Computed values

Task: estimate the r2SCAN result for VAg2 in C2/m.
Answer: formation energy per atom 0.4 eV per atom

Task: estimate the PBEsol result for In2SeS in Pmn2_1, #31 ((2,2) superlattice) (remark: doubtful: it relaxed to a cell whose proportions differ from the given one's by over 8%).
Answer: harmonic average of the effective mass of holes over crystal directions 0.280 m_e and 50th-percentile optical transition energy 3.303 eV